According to PET-OMat-S (machine-learned potential), Mg6Sb3As in R-3m, no. 166 (remark: doubtful: the cell and its end members may not have kept one structure) has an E_mix (ref. Mg3As2 and Mg3Sb2, both Pn-3m) of 0.770 meV atom⁻¹.